| Compound | Case | Functional | Workfunction [eV] |
|---|---|---|---|
| TaS$_2$ (tantalum disulphide) | two-dimensional crystal, 2L, parallel orientation, S eclipsing S | PBE+D3(BJ) | 5.92 |